DFT results

LAK on r2SCAN geometries run on low-density amorphous InGaZnO4 (4.75 g/cm³), O atom (bonded to 2 Ga and 1 Zn; 2.70 Å from the defect) at interstitial H (charge -1; as H on metal; nearest metals In at 1.7 Å, Zn at 2.8 Å, Ga at 3.6 Å and Ga at 3.8 Å) (remark: such values missed their lab check; a learned potential made the glass; usually not the lowest form at this charge) finished: ¹⁷O C_Q = 5.49 MHz
HSE06-D3(BJ)//r2SCAN+rVV10 run on F-terminated α-cristobalite SiO2(101) (4.9 F nm⁻²), etch step (*O)3SiF + CHF3(g) → (*O)2SiF2 + *OCHF2 (CHF3 breaking the Si-O back bond), 1.63 nm² cell (remark: not checked against measurements) finished: reactant adsorption energy (negative if bound) = -0.18 eV, reaction energy from separated reactants to product = 0.62 eV, net energy change from non-interacting reactants to product at the preferred site among those tested = 0.52 eV
ωB97M-V/SMD//B3LYP-D4 run on fourth transition state in the aqueous cleavage of the Si-N bond of SiF3-NHSiH3 (a cluster model of silicon nitride) by acetic acid, 3 further explicit waters, etchant at 1 mol/L, associative path; at this point: Si-O forms finished: Si(central)–N(leaving) Wiberg index = 0.47, IAO charge on the central Si atom = 1.97 e, charge of the departing N atom in the intrinsic atomic orbital basis = -0.94 e, Wiberg bond order (WBO) of the forming silicon–oxygen bond = 0.14
DD-PBE0 run on interstitial N2 in amorphous In-Ga-O (In:Ga = 1:1), at a site beside a void where it rests at charge 0 as an N2 molecule, with N bonded to In at 2.44 Å, and N bonded to In at 2.47 Å, Fermi level at the conduction band minimum, against N2 gas (remark: a learned potential made the glass; not checked against measurements; without dispersion; one site in one model; includes a lasting rearrangement of the glass) finished: E_form, charge state 0 = 2.29 eV
transition-state theory on optB88-vdW//r2SCAN+rVV10 run on bare (110) face of molybdenum, reaction Mo(CO)6 → Mo(CO)5* + CO* at a full inhibitor layer of methanesulfonic acid (bound by MeSO3H → CH3SO3* + ½ H2; 5.9 per nm²), 1.54 nm² cell, gas at 10 Pa (remark: not checked against measurements; from a constrained structure, not a true saddle; the inhibitors move aside, over an unknown barrier; with estimated vibrations) finished: log10(k/s⁻¹) from the adsorbed state at 250 °C = -51.2
transition-state theory on rev-vdW-DF2//r2SCAN+rVV10 run on bare (0001) face of ruthenium, reaction HfCl4 → HfCl3* + Cl* at a full inhibitor layer of diethyl disulfide (bound by Et2S2 → 2 C2H5S*; 2.5 per nm²), 1.57 nm² cell, gas at 10 Pa (remark: not checked against measurements; the inhibitors move aside, over an unknown barrier; the product can fall back, so it assumes a further step that takes 1 s; the top may be a constrained point on the way into the layer; with estimated vibrations) finished: log10(net TOF / s⁻¹) at 150 °C, without competing reactions = -4.8, log10(net TOF / s⁻¹) at 250 °C, without competing reactions = -5.6, log10(net TOF / s⁻¹) at 350 °C, without competing reactions = -6.8
r2SCAN molecular dynamics run on dimerized Si(100) (2×1) with a single F chemisorbed on every dimer atom, one impact of a neutral 50 eV Ar atom, incident along the normal, on a line that passes 1.31 Å from Si 2.5 Å below the top and 0.63 Å from Si 3.9 Å below the top, slab at 0 K, depths below the host's highest atom, negative above it (remark: one trajectory, not a mean) finished: ΔPE at 521 fs = 12.35 eV
optB88-vdW//r2SCAN+rVV10 run on a-MoO3 surface (4.1 OH nm⁻²) representing the native oxide of molybdenum, inhibitor layer of butylphosphonic acid (bound by BuPO3H2 + OH* → PC4H10O3* + H2O), 1.46 nm² cell (remark: r2SCAN+rVV10 missed its lab check on layers' densities and losses; one patch of a glass that a learned potential made; sensitive to the site; some protons have moved) finished: incremental reaction energy per molecule from 0 to 0.7 molecules per nm² = -1.01 eV, incremental reaction energy per molecule from 0.7 to 1.4 molecules per nm² = -0.92 eV, incremental reaction energy per molecule from 1.4 to 2 molecules per nm² = -1.34 eV, incremental reaction energy per molecule from 2 to 2.7 molecules per nm² = -0.39 eV, incremental reaction energy per molecule from 2.7 to 3.4 molecules per nm² = -0.99 eV